First-principles data

| formula | space group | method | result |
|---|---|---|---|
| Cu2AlSe2S | #9 | r2SCAN | states at the Fermi level per eV per atom of its element (Cu 3d) 0.65; states at the Fermi level per eV per atom of its element (Al 3p) 0.050; states at the Fermi level per eV per atom of its element (Se 4p) 0.80; states at the Fermi level per eV per atom of its element (S 3p) 0.20 |
| Ca3Fe7Si6O24 | #1 | r²SCAN+U | hole mass (along [111]) 12 m_e |